Computed values

crystal & symmetry & case & method & remark & result \\
\hline
tetragonal SnCo$_2$Fe & P4/mmm & ε$_{biax}$ = +1.6% in the (001) plane & optPBE-vdW & - & electronic density of states near the Fermi level (within about 0.2 eV) 0.677 states/eV per atom; average band velocity magnitude at E$_F$ 2.952 10⁵ m/s; spin polarization around the Fermi energy -39.87 %; maximum atom-resolved spin moment 2.882 μ_B; E$_{strain}$ 2.545 meV atom⁻¹; average in-plane normal stress (+ tensile, − compressive) 2.205 GPa \\
monoclinic Ni$_3$ZrGe$_2$Si$_2$ & Pm & - & HSE06 & - & electronic density of states near the Fermi level (within about 0.2 eV) 0.258 states/eV per atom \\
Pb2SnZnTe4 & R-3m & - & SCAN & - & electronic density of states near the Fermi level (within about 0.2 eV) 0.060 states/eV per atom \\
orthorhombic Ga$_3$Sc$_2$ & Immm & - & r²SCAN & - & electronic density of states near the Fermi level (within about 0.2 eV) 0.660 states/eV per atom \\
SrPd3Ge & Imma & - & r2SCAN-L & - & electronic density of states near the Fermi level (within about 0.2 eV) 0.419 states/eV per atom \\
TiNi6Si & P4/mmm & - & r²SCAN & - & electronic density of states near the Fermi level (within about 0.2 eV) 0.404 states/eV per atom \\
tetragonal Tl$_3$HgIr$_4$ & P4/mmm & - & LDA & doubtful & electronic density of states near the Fermi level (within about 0.2 eV) 0.564 states/eV per atom \\
orthorhombic Ni$_2$Mn$_3$Cr & Amm2 & at 8 GPa & PBEsol & - & electronic density of states near the Fermi level (within about 0.2 eV) 1.281 states/eV per atom \\